crystal, space group, method, remark, "residual resistivity per at.% of excess Si (dilute limit, with off-center Si on Ca's site as the compensating defect) [μΩ cm]"
CaSi (calcium monosilicide), #63, PBEsol + defect scattering theory, not checked against measurements; this defect holds the excess only above a site fraction of about 7e-10 at 400 °C, 48.7